Computed values

alpha-Al2O3 in R-3c, No. 167, substitutional ruthenium on the aluminum site, charge +1, spin 1, about C1 symmetry, nucleus: Al with 6 O at 1.83 to 2.02 Å, 2.85 Å from the atom with the most spin; DD-PBE0 on HSE06 geometries; quadrupole coupling eQVzz/h of ²⁷Al: -2.75 MHz; net spin on the atom (in its Voronoi cell): 0.003 electrons
clean (111) surface of Cu2O, Si atom (in Cl4Si2; bonded to 2 Cl and Si, and to O of the surface; one of 2 alike) of reacted Si2Cl6 (split into Cl4Si2 (on Cu and O) and 2 × Cl (on Cu)), surface coverage 0.81 nm⁻²; r²SCAN on r²SCAN+rVV10 geometries (remark: another termination may be more stable; the surface is metastable, as it has a lower form; other products may be lower; less sure, as electrons probably drifted into a level that the hole pulls down); Bader charge of Si (with the core hole, counting its charge): 1.53 e; adsorbate's gain of Bader electrons with the core hole (which overstates the charge transfer): 0.45
a free-standing (111) film of 6 cation layers cut from polar orthorhombic (Pca21) HfO2, polar axis c, with 1 × (OH⁻ added on the positive face and H⁺ added on the negative face) per 45 Å² cell; r²SCAN on r²SCAN+rVV10 geometries (remark: not checked against measurements; sensitive to the arrangement of H); vacuum level at the polarization's positive face minus that at its negative face: 0.56 eV
fifth transition state in the aqueous cleavage of the Si-N bond of Si(NHSiH3)(NH2)2-NHSiH3 (a cluster model of silicon nitride) by two HF, 3 further explicit waters, etchant at 1 mol/L, its parts already together, associative path; at this point: H transfer; B3LYP-D4/C-PCM; Si-N distance (bond to the leaving group): 1.967 Å; magnitude of the imaginary frequency: 989 cm-1
HfO2 with the monoclinic P21/c structure and dual cation substitution by Sc (6.25%) and Mo (3.12%), cell and ions relaxed to zero stress, single Hf29Sc2MoO64 SQS cell; DFT-PBEsol (remark: not checked against measurements); mean optical permittivity: 5.12
α-Ga2O3 in R-3c, Co on Ga's site; r²SCAN with HSE06 band edges (remark: a further charge may be stable; this method missed its lab check); highest stable charge: 2 e; lowest stable charge: -1 e
beryllium-doped 4H-SiC (P6_3mc) with [Be_C] = 7.6×10²⁰ cm⁻³ (1.56% of that sublattice), neutral dopant in a periodic supercell, quasi-cubic site with 4 Si neighbors, undoped r2SCAN lattice parameters, 3m site symmetry, without SOC; TASK on r²SCAN geometries (remark: not checked against measurements; another form is close in energy, and other methods may prefer it; one dopant per cell can't show mixed charge states); number of free carriers per dopant in the host's bands: 0.00
C in Fd-3m, No. 227, oxygen substitutional complexed with a tin substitutional, charge +1, spin 1/2, about Cs symmetry, nucleus: C with 4 C at 1.53 to 1.55 Å, 2.35 Å from the atom with the most spin; DFT-HSE06; principal ¹³C hyperfine value (smallest in size): 18.4 MHz; principal ¹³C hyperfine value (middle in size): 19.0 MHz; principal ¹³C hyperfine value (largest in size): 28.0 MHz; core-polarization part of the isotropic ¹³C hyperfine coupling: -2.59 MHz
near-interface Si vacancy bearing 2 H atoms in the Si2N2O/Si(001) stack, 3.5 Å deep in Si, measured from interface 1; HISS (remark: one site in one model; a nearby site is lower; a lower state of another sort isn't counted; a broken-symmetry spin state; includes a wider rearrangement of the stack; not checked against measurements); binding energy (positive if bound) relative to 2 free H atoms (Fermi level at the CBM of Si): 6.80 eV
amorphous In-Ga oxide (In:Ga = 1:2), Ga atom (bonded to 5 O; 3.18 Å from the defect) at interstitial H (charge -1; as H on metal; nearest metals Ga at 1.6 Å, Ga at 2.0 Å, Ga at 2.9 Å, Ga at 3.0 Å and In at 3.1 Å); LAK on r²SCAN geometries (remark: such values missed their lab check; a learned potential made the glass; usually not the lowest form at this charge; the sign means little, as η is near 1); quadrupole coupling C_Q of ⁷¹Ga: -9.4 MHz
orthorhombic antipolar Hf0.5Zr0.5O2 (space group No. 61, Pbca) containing calcium on 6.25% of its cation sites and charge-balancing oxygen vacancies on 3.12% of its O sites, epitaxially strained to the (111) plane of the polar phase at +2% biaxial strain, in its own lowest-energy orientation, single Hf15Zr15Ca2O62 SQS; r²SCAN+rVV10 (remark: not checked against measurements); energy relative to the polar Pca21 film: -9.0 meV per formula unit
interfacial H in the Rh(111)/SiO2(0001) coincidence interface (crystalline SiO2, α-quartz structure, O-terminated), area per solute 0.81 nm², supercell with 13:4 surface cells, rotation angle 13.9°, in-plane strains in SiO2 of -1.5% and -1.5%; DFT-r2SCAN (remark: not checked against measurements; an idealized interface, with no sites tried inside the SiO2; the host has moments that may be an artifact; the fracture surfaces are metastable; the bare oxygen-rich face may have a lower form); free-surface segregation energy from an interstitial site in bulk Rh (negative if bound) (solute on the Rh fracture surface): -2.27 eV
zero-bias MIM junction of FE HfO2(001) (Pca2_1) with W(110) on both sides, 8 cation planes thick, bcc W strained to fit the film, abrupt single-domain model, polarization counted from cubic fluorite, with 1 O added for each outermost cation at its top interface; PBEsol on r²SCAN+rVV10 geometries (remark: not checked against measurements); difference between the polarities in the two interfaces' mean electron barrier (polarized up minus down): -0.39 eV; energy difference between the polarities (polarized up minus down): 0.04 J/m²
chlorine-passivated Si0.5Ge0.5(100)-2×1 surface (one Cl on each dimer atom), C atom (in C5H5; bonded to 2 H and 2 C) of reacted MgCp2 (turned into C10H10ClMg (with Cl from the slab, on Cl and Si)), surface coverage 0.82 nm⁻²; r²SCAN+rVV10 (remark: one random arrangement of the alloy; other products may be lower); shortest bond length C-H: 1.09 Å; longest bond length C-H: 1.10 Å; shortest bond length C-C: 1.49 Å; longest bond length C-C: 1.50 Å; height above the adsorbate-free surface's top heavy atom: 1.0 Å
interstitial O near the interface of amorphous HfO2 on amorphous InGaZn4O7, 0.1 Å into the amorphous HfO2 from interface 2, bonded to 1 O at charge +2, bonded to 2 Hf + 1 In at charge -2; DFT-r2SCAN (remark: one site in one model; a metastable level in HSE06; the glass itself may hold the carrier; the defect moves or rebonds away from this site; not converged with the cell's size; its depth differs with its charge; the same calculation in HSE06 missed its lab check); transition level above valence band of amorphous InGaZn4O7 (-1/-2): 0.20 eV
stibnite Sb2S3 in Pnma, No. 62, substitutional germanium on the sulfur site, 4c Wyckoff site, 3 Sb neighbors, mean distance 2.75 Å; DFT-HSE06; transition level above valence band (+4/+2): 0.71 eV; transition level below conduction band (+4/+2): 1.13 eV; transition level above valence band (+2/0): 0.99 eV; transition level below conduction band (+2/0): 0.85 eV; transition level above valence band (0/-2): 1.27 eV; transition level below conduction band (0/-2): 0.57 eV
short-circuited metal-ferroelectric-metal capacitor with (001)-oriented Pca21 Hf0.5Zr0.5O2 and RuAl(110) electrodes, film 8 cation planes thick, ordered alloy, RuAl (CsCl type) coherently strained to the film, abrupt single-domain model, polarization relative to cubic fluorite, top interface with 1/2 N added per outermost cation, polarized toward the top interface; r²SCAN+rVV10 (remark: not checked against measurements; includes any change in the interface's reconstruction); energy change from the stoichiometric interface (relative to N2 at 0 K, uncorrected): -1.42 eV per N added
InAl7N8 in Cm, interstitial Mn, an ordered alloy, with chemical potentials relative to the elements of -1.12 eV for Mn; r²SCAN with HSE06 band edges (remark: a lower state may be missing; an unsure finite-size correction; not checked against measurements); formation energy with Fermi level at valence band top (charge +4): -0.45 eV; formation energy with Fermi level at valence band top (charge +3): -0.19 eV
RuSi in Pm-3m, Ar trapped at a vacancy of Ru, Ar next to 8 Si and 6 Ru, including the vacancy's formation, Ar taken from Ar gas, removed Ru referred to the pure element; RPBE on rescaled r²SCAN geometries (remark: not checked against measurements); solution energy (without zero-point energy): 10.16 eV; solution energy (with zero-point energy from r2SCAN): 10.20 eV
amorphous In-Zn oxide (In:Zn = 1:2), O atom (bonded to 2 In and 2 Zn at 1.98 to 2.23 Å), defect-free, quenched sample 4; DFT-r2SCAN (remark: such values missed their lab check; a learned potential made the glass; the sign means little, as η is near 1); quadrupole coupling C_Q of ¹⁷O: 2.35 MHz; field-gradient asymmetry η: 0.94
Si3H8* → SiH3SiH2SiH2* + H* elementary reaction on Si-terminated PtSi ((011) facet, axes b < a < c) with an Si precoverage of 15.8 per nm², lateral cell area: 1.58 nm²; RPBE//rev-vdW-DF2 (remark: the search may have missed a lower arrangement of the layer; the clean surface was searched harder than the layer); energy of the transition state less that on the clean surface, both relative to the gas: 0.34 eV
amorphous indium-zinc oxide (2:1 In:Zn), In atom (bonded to 6 O; 2.76 Å from the defect) at interstitial H (charge +1; as a hydroxyl; nearest metals In at 2.7 Å, In at 2.8 Å, Zn at 2.8 Å, In at 2.9 Å and In at 3.1 Å); DFT-r2SCAN (remark: not checked against measurements; a learned potential made the glass; without the cell's charged background, about 0.2 eV higher per unit of positive charge; with the core hole its sign may differ); initial-state In 1s binding-energy shift (relative to its element's mean in the defect-free film): -0.28 eV; initial-state In 1s binding-energy shift (relative to the same atom without the defect): 0.13 eV
amorphous In-Ga oxide (In:Ga = 2:1), O atom (bonded to 2 In and 1 Ga; to 2 In and 2 Ga without the defect; 2.08 Å from the defect) at an O vacancy with one H 2.6 Å away (charge -1; as H on metal; the missing O was bonded to 2 In and 1 Ga; the metals nearest to the vacant site are In at 1.4 Å, In at 1.9 Å, Ga at 2.2 Å, In at 3.4 Å and In at 3.4 Å); DFT-r2SCAN (remark: such values missed their lab check; a learned potential made the glass; metals trap two of the electrons, and in HSE06 such forms are almost never as stable as charge +1); quadrupole coupling C_Q of ¹⁷O: 4.51 MHz; field-gradient asymmetry η: 0.88
α-cristobalite SiO2(101) at a single-silanol coverage of 4.9 groups/nm², etch step (*O)SiF2(CH3) + HF(g) → *OH + SiF3(CH3)(g) (HF breaking the last Si-O back bond), 1.63 nm² slab model; r²SCAN+rVV10 (remark: charges from the smooth valence density); Bader charge of the reacting O atom at the transition state: -1.56 e; Bader charge of the reacting Si atom at the transition state: 3.14 e; Bader charge of the reacting F atom at the transition state: -0.80 e; Bader charge of the reacting H atom at the transition state: 0.69 e
germanium Ge-Ge bond oxidation (aqueous, oxidizer H2SO5, cluster model GeH(GeH3)(OH)-GeH3), stepwise oxidation mechanism, with 3 additional explicit waters, etchant as a preformed complex at 1 M; PBE0-D3(BJ)/SMD//B3LYP-D4 (remark: this method missed its lab check; in ωB97M-V/SMD it lies below a neighboring minimum, so is no barrier from that side); Gibbs energy of the second transition state relative to the separated reactants (H transfer, 25 °C): 16.4 kJ/mol
(0001) face of ruthenium with 25% of its hcp hollows filled by oxygen in a 2×2 superstructure, C atom (bonded to 3 H and C; one of 12 alike) of intact adsorbed Hf(OtBu)4, surface coverage 0.57 nm⁻²; r²SCAN+rVV10 (remark: a bond of the surface opens); bond length C-H: 1.09 Å; bond length C-C: 1.53 Å; height above the adsorbate-free surface's top heavy atom: 4.6 Å
oxygen at the coincidence interface joining Mo(110) to a graphene bilayer, most stable interstitial site, one solute atom per 1.12 nm², matched at 16:22 surface cells, rotated by 6.2°, graphene strained by -0.1% and -2.6%; r²SCAN+rVV10 (remark: not checked against measurements; an idealized interface, with no sites tried inside the graphene); segregation energy from an interstitial site in bulk Mo (negative if bound): -3.14 eV
Ir(111) surface, no adsorbates or surface termination groups, reaction WF6 → WF5* + F* (dissociative adsorption), lateral cell area of 1.02 nm²; transition-state theory on r²SCAN+rVV10 (remark: this method missed its lab check on barriers; the saddle may be that of another motion); log10 of the rate of crossing the barrier in s⁻¹ (from the gas at 1 Torr, per free site, 100 °C): -0.5; log10 of the rate of crossing the barrier in s⁻¹ (from the gas at 1 Torr, per free site, 200 °C): -0.1; log10 of the rate of crossing the barrier in s⁻¹ (from the gas at 1 Torr, per free site, 300 °C): 0.1; log10 of the rate of crossing the barrier in s⁻¹ (from the gas at 1 Torr, per free site, 400 °C): 0.4; log10 of the rate constant of crossing the barrier in s⁻¹ (from the adsorbed state, 100 °C): 4.7; log10 of the rate constant of crossing the barrier in s⁻¹ (from the adsorbed state, 200 °C): 6.1
gas-phase insertion reaction of SiF2 with SiH(CH3)3 giving CH3SiH(CH3)SiF2CH3; transition-state theory with Eckart tunneling on CCSD(T)//ωB97X-D3(BJ) (remark: the same calculation in ωB97M-V missed its lab check on rates; may be far slower at low pressure); log10 of the rate constant in cm³ molecule⁻¹ s⁻¹ (100 °C, high-pressure limit): -34.0; log10 of the rate constant in cm³ molecule⁻¹ s⁻¹ (200 °C, high-pressure limit): -30.0; log10 of the rate constant in cm³ molecule⁻¹ s⁻¹ (300 °C, high-pressure limit): -27.3; log10 of the rate constant in cm³ molecule⁻¹ s⁻¹ (400 °C, high-pressure limit): -25.4
Os2Al3 in I4/mmm, free-standing 0.75 nm diameter [100] nanowire, 10 atoms per repeat, as Al6Os4, 300 K, current along the wire; DFT-r2SCAN (remark: not checked against measurements; magnetic here, unlike the bulk, perhaps spuriously; functionals differ widely on its moments; another spin state competes; another spin state is nearly tied, and may conduct very differently); ballistic conductance (Fermi level shifted by -0.2 eV): 5.09 G₀; ballistic conductance (Fermi level shifted by -0.1 eV): 4.09 G₀; ballistic conductance (Fermi level shifted by +0.1 eV): 3.61 G₀; ballistic conductance (Fermi level shifted by +0.2 eV): 3.95 G₀
amorphous mixed oxide of indium, gallium and zinc in the atomic proportions 1:4:1, Ga atom (bonded to 6 O; 3.79 Å from the defect) at an O vacancy (charge +2; the missing O was bonded to 3 In and 1 Ga; nearest metals In at 2.4 Å, In at 2.5 Å, In at 2.5 Å, Ga at 2.5 Å and Ga at 3.2 Å); DFT-r2SCAN (remark: not checked against measurements; a learned potential made the glass; includes a lasting rearrangement of the glass; without the cell's charged background, about 0.2 eV higher per unit of positive charge; with the core hole its sign may differ); initial-state Ga 1s binding-energy shift (relative to its element's mean in the defect-free film): 0.04 eV; initial-state Ga 1s binding-energy shift (relative to the same atom without the defect): 0.17 eV
otherwise clean GaN(10-10), reaction N2H4(g) + CH3* → N2H3* + CH4(g) (exchange with a surface group; the molecule's H atom bonds to the surface group's C atom, and the rest of the molecule stays on the surface) at a surface Ga atom, a neighbouring N bears H, 1.32 nm² cell; r²SCAN+rVV10 (remark: not checked against measurements); adsorption energy before reaction (negative if bound): -2.18 eV; reaction energy (from the separated reactants to the separated products): -0.71 eV; reaction energy (from the separated reactants to the adsorbed products, before desorption): -0.99 eV; desorption energy of the gaseous product: 0.27 eV